Calculated properties

crystal & symmetry & case & theory & remark & result \\
\hline
low quartz (SiO2) & - & H interstitial complexed with O-site N, net spin 1 μB at charge +1 and 0 μB at charge 0 & r2SCAN meta-GGA & from an extrapolated curve; such values missed their lab check & relaxation energy in charge state +1, from the equilibrium geometry of charge state 0 1.03 eV; HR factor, q = +1, starting at the q = 0 geometry 19 \\
N diffusion along the Σ11 (113)[1-10] symmetric tilt grain boundary in fcc Ag & - & - & DFT (PBEsol) & the same calculation in r2SCAN missed its lab check & relative stability of substitutional N (energy above the lowest-energy N state there) 0.80 eV; energy of interstitial N above the most favourable N configuration there 0.00 eV \\
cubic Ni3Si & Pm-3m & L12 structure, in tension along [110], other stresses relaxed & r2SCAN meta-GGA & past the first instability in r2SCAN & frequency of the softest non-translational phonon mode in a small supercell under 5% tensile strain (negative values denote imaginary modes) -1.30 THz; frequency of the softest non-translational phonon mode in a small supercell under 8.1% tensile strain (negative values denote imaginary modes) -2.53 THz \\
SiH2I2 adsorbed on Si-terminated tetragonal MoSi2(112) precovered with 1.8 C6H6 per nm² & - & 1.65 nm² cell & optB88-vdW//rev-vdW-DF2 & the same calculation in rev-vdW-DF2 missed its lab check on clean surfaces & adsorption energy E_ads (negative = bound) -0.85 eV \\